At the optPBE-vdW level, IrPdCuGa (F-43m) (at 2.5 GPa) shows a lowest optical phonon at the zone centre (negative if imaginary) of 140.0 cm⁻¹. According to HSE06+D3(BJ), rhombohedral Se1 Te5 Zr3 (R3) has a lowest optical phonon at the zone centre (negative if imaginary) of 78.27 cm⁻¹. At the PET-OMat-S (machine-learned potential) level, trigonal Cs1 Rh1 Se2 (P$\bar{3}$m1) shows a lowest optical phonon at the zone centre (negative if imaginary) of 50.25 cm⁻¹, a mean lattice thermal conductivity at 300 K of 4.317 W/(m K), a lattice thermal conductivity across the c axis at 300 K of 5.562 W/(m K), a lattice thermal conductivity along the c axis at 300 K of 1.827 W/(m K) and a mean lattice thermal conductivity at 300 K with a single isotope of each element of 4.386 W/(m K). According to GGA-PBEsol, rhombohedral Al3 As3 In2 P2 (R3m) (-1% biaxial strain in the (0001) plane) has a lowest optical phonon at the zone centre (negative if imaginary) of 40.16 cm⁻¹, a mean electronic relative permittivity of 10.11 and a long-wavelength refractive index (mean over directions) of 3.180. According to DFT-LDA, fluorite-type FeSi$_{2}$ (+0.5% biaxial strain in the (111) plane) has a lowest optical phonon at the zone centre (negative if imaginary) of 310.5 cm⁻¹. According to r²SCAN+rVV10, trigonal Hf1 S4 Se2 Ta2 (P$\bar{3}$m1) has a lowest optical phonon at the zone centre (negative if imaginary) of 20.28 cm⁻¹. According to GFN1-xTB (tight binding), SnGe4Si (P3m1) has a lowest optical phonon at the zone centre (negative if imaginary) of 36.66 cm⁻¹. According to GGA-PBEsol, tetragonal Al2 As2 Ga1 P1 (I$\bar{4}$m2) (-2% uniaxial strain along [001]) has a lowest optical phonon at the zone centre (negative if imaginary) of 79.66 cm⁻¹, a mean lattice thermal conductivity at 300 K of 28.23 W/(m K), a lattice thermal conductivity across the c axis at 300 K of 31.70 W/(m K) and a mean lattice thermal conductivity at 300 K with a single isotope of each element of 28.60 W/(m K).